r2SCAN+SOC run on Ta2NbTi5C6 (#38) finished: near-Fermi-level density of states (DOS, window half-width ≈ 0.4 eV) = 0.308 states/eV per atom